Simulation summary

[r2SCAN+rVV10 shifted to the HSE06 gap] Li3(TeO3)(OH) (space group P21/m): RI (λ = 589 nm, ⊥ ab plane) = 1.72, nb(589 nm) = 1.81, refractive index n along [100] at λ = 589 nm = 1.83
[r2SCAN shifted to the HSE06 gap] RuZnTeO6 (space group P42nm): ordinary refractive index at 589 nm = 2.48, refractive index n in the crystallographic c direction at λ = 589 nm = 2.82
[r2SCAN shifted to the HSE06 gap with spin–orbit coupling] C8H20Br4N2Pb (space group P21/c): index of refraction at 589 nm approximately perpendicular to the bc-plane = 1.88, nb(589 nm) = 1.94, refractive index (589 nm, 4° from c) = 1.96
[r2SCAN+rVV10 shifted to the HSE06 gap] K3Pm2DySe6 (space group C2/m): RI (λ = 589 nm, ⊥ ab plane) = 2.32, nb(589 nm) = 2.51, refractive index n along [100] at λ = 589 nm = 2.51